First-principles data

hybrid DFT (HSE06) gives Ag4TaVP2O12 [Cm] (remark: doubtful: it includes the strain energy of another functional's geometry) a mixing energy relative to Ag2VPO6 and Ag2TaPO6 in the C2/m structure of 7.929 meV atom⁻¹.